Computed values

At the LDA level, Nb$_3$WO$_8$ in C222 (remark: doubtful: the cell and its end members may not have kept one structure) shows an energy of mixing from NbO2 and WO2 in the I41/amd structure of -14.87 meV/atom.